First-principles data

hydroxylated α-Al2O3(0001), with 5.1 terminal OH and 5.1 bridging OH per nm², reaction O-H* + InMe3 → O-InMe2* + CH4 (first ligand exchange), 1.37 nm² cell by transition-state theory on rev-vdW-DF2//r2SCAN+rVV10 (remark: r2SCAN+rVV10 missed its lab check on barriers) → log10 of the rate constant (s⁻¹) for reaction from the adsorbed state at 300 °C 9.3, log10 of the rate constant (s⁻¹) for reaction from the adsorbed state at 400 °C 9.8
extra W atom in porous OSG (SiCOH) with CH3:Si = 2:3, lowest-energy site per supercell, averaged over supercells by PBEsol on r2SCAN geometries (remark: not checked against measurements; the glass is a bond-switching model) → trap level E<sub>t</sub> − E<sub>v</sub> (+2/+1) 1.17 eV
Ru(0001) with 0.25 ML of O in hcp hollows, (2×2), band of the antisymmetric C-H stretch of CH3 bonded to N (the lower in wavenumber of 2 such; 4 modes per cell) at the reacting site after the step Ti(NMe2)4 → Ti(NMe2)3* + NMe2*, cell area 1.0 nm² by DFT-PBEsol (remark: the product may have lower forms) → mean bond distance of the stretching bonds 1.113 Å
bare Cu(111) surface, reaction Pt(MeCp)Me3 → Pt(MeCp)Me2* + Me* (dissociative adsorption), 0.88 nm² surface cell by transition-state theory on r2SCAN+rVV10 (remark: this method missed its lab check on barriers; a higher saddle may lie on the way; crowded by its periodic images) → log10 of the rate constant in s⁻¹ from the adsorbed state at 100 °C 11.9
amorphous oxide with a metal composition of In:Ga:Zn = 3:2:1, O atom (bonded to 1 In, 1 Ga and 1 Zn at 1.88 to 2.11 Å), quenched sample no. 3, free of defects by r2SCAN with semicore states (remark: such values missed their lab check; a learned potential made the glass) → electric quadrupole coupling constant C_Q of the O-17 nucleus 2.64 MHz
amorphous oxide of Ga and Zn in the atomic ratio 2:1, O atom (bonded to 3 Ga; 3.06 Å from the defect) at interstitial H (charge -1; as a hydroxyl; nearest metals Ga at 2.5 Å, Zn at 2.5 Å, Zn at 2.5 Å, Zn at 2.6 Å and Ga at 2.7 Å) by DFT-r2SCAN (remark: such values missed their lab check; a learned potential made the glass; metals trap two of the electrons; includes a lasting rearrangement of the glass) → electric quadrupole coupling constant C_Q of the O-17 nucleus 5.43 MHz, electric-field-gradient (EFG) asymmetry η 0.62
Ta<sub>3</sub>N<sub>5</sub> in non-crystalline form, reaction Ta-N + HCl → Ta-Cl + H-N of one molecule with one Ta-N bond, reaction product at a typical 2.04 Å bond, attacked Ta 5-fold coordinated by N, leaving N bound to 4 Ta at 97°, 98° and 140° to the bond by r2SCAN+rVV10 (remark: a learned potential made the glass; other bonds change too; the molecule splits at another bond first; the attacked bond doesn't fully break) → net atomic charge on the attacked Ta (Bader) 2.56 e, q<sub>Bader</sub>(leaving N) -1.60 e, q<sub>Bader</sub>(Cl of the molecule) -0.64 e, QTAIM charge of the transferred H atom 0.47 e
ligand redistribution GeCl<sub>3</sub>CH<sub>2</sub>CH<sub>3</sub>(g) + Zn(C<sub>2</sub>H<sub>5</sub>)<sub>2</sub>(g) → GeCl<sub>2</sub>(CH<sub>2</sub>CH<sub>3</sub>)<sub>2</sub>(g) + Zn(C<sub>2</sub>H<sub>5</sub>)Cl(g) by PBE0-D3(BJ)//ωB97X-D3(BJ) (remark: not checked against measurements) → enthalpic barrier at 298 K from infinitely separated reactants along the singlet reaction path 61.1 kJ mol⁻¹
β-Si<sub>3</sub>N<sub>4</sub>(0001) surface with 6.0 NH<sub>2</sub>/nm² and 6.0 NH/nm², reaction N-H* + Hf(OMe)4 → N-Hf(OMe)3* + MeOH (first ligand exchange), 1.50 nm² surface cell by rev-vdW-DF2//r2SCAN+rVV10 (remark: r2SCAN+rVV10 missed its lab check on barriers; the path ends above the lowest product, and the step's own rise may be far lower) → E<sub>a</sub>,overall incl. desorption (largest energy increase from any state to a later one) 1.20 eV
hydrogen interstitial (H_i) in amorphous Sn-Zn oxide with Sn:Zn = 1:1, total charge -1, hydroxyl with metal–O distances 2.02 Å (Zn), 2.16 Å (Sn), 2.18 Å (Zn), H lying 1.73 Å from the nearest other O by DFT-r2SCAN (remark: a learned potential made the glass; this method's wavenumbers just missed their lab check) → harmonic O–H stretch wavenumber 3227 cm-1, O–H bond distance 0.988 Å, H Bader charge 0.62 e
reaction Pt(CH<sub>3</sub>)<sub>2</sub>(CO)<sub>2</sub>(g) + 1/2 CH<sub>3</sub>OH(g) → Pt(s) + 5/2 CO(g) + 2 CH<sub>4</sub>(g) by ωB97M-V with measured sublimation enthalpies (remark: this method missed its lab check) → reaction enthalpy ΔH at T = 298 K -1.31 eV
the reaction NH3* → NH2* + H* on Ru/Si-terminated CsCl-type RuSi(110) precovered with 6.2 N per nm², 0.97 nm² cell by harmonic transition-state theory on rev-vdW-DF2 (remark: this method missed its lab check on clean surfaces' barriers; the surface itself rearranges) → log10 of the forward rate constant in s⁻¹ at 200 °C 0.2, log10 of the forward rate constant in s⁻¹ at 300 °C 2.4, log10 of the forward rate constant in s⁻¹ at 400 °C 4.1